Calculated properties

The (110) surface plane of zinc-blende ZnS (7.6 Å thick) was studied in r²SCAN, where its mean NN distance equals 2.273 Å, its slab thickness between the outermost nuclei equals 6.004 Å and its closest atom–atom distance equals 2.256 Å.
The (100) surface plane of rutile HfO2 (12.1 Å thick) was studied in GGA-PBE, where its mean NN distance equals 2.029 Å, its slab thickness between the outermost nuclei equals 11.70 Å and its closest atom–atom distance equals 1.982 Å.
A (100)-oriented film of Na3Sn (~10 Å thick, outermost Na replaced by Cd) was studied in GGA-PBEsol, where its mean NN distance equals 3.129 Å, its z_max − z_min of the atomic positions equals 8.184 Å and its nearest-neighbour distance from a substitution site to the rest of the slab equals 3.029 Å.
Within GGA-PBE, the (010) surface plane of NbV [No. 65] (9.3 Å thick) is found to have a mean NN distance of 2.651 Å, a slab thickness between the outermost nuclei of 6.938 Å and a closest atom–atom distance of 2.627 Å.